* La2GeI2 [P-3m1]: HSE06 with spin-orbit coupling valley splitting of the valence edge in HSE06 0.000 meV
* ammonium tetrafluorogallate [I4/mcm]: HSE06 with spin-orbit coupling valley splitting of the valence edge in HSE06 0.000 meV
* SnBrF [Aem2]: HSE06 with spin-orbit coupling valley splitting of the valence edge in HSE06 82 meV, excess of the least direct gap over the band gap with spin-orbit coupling in HSE06 0.28 eV
* ZnThTeO6 [P-31c]: HSE06 with spin-orbit coupling valley splitting of the valence edge in HSE06 0.000 meV
* lead tin iodide (PbSn2I6) [R-3m]: HSE06 with spin-orbit coupling valley splitting of the valence edge in HSE06 0.000 meV
* WSeBr4 [P-1]: HSE06 with spin-orbit coupling valley splitting of the valence edge in HSE06 0.000 meV